Simulation summary

the Ru-Pt-Ag compound Ru₂PtAg (space group P3m1, trigonal) (under biaxial strain of +1.5% in the (0001) plane) was studied in GGA-PBE, where its density of states within about 0.4 eV of the Fermi energy equals 0.732 states/eV per atom. Within GGA-PBE, Nb5C6 (space group P63/mcm) (on the lattice of Nb5N6) is found to have a density of states within about 0.4 eV of the Fermi energy of 0.383 states/eV per atom.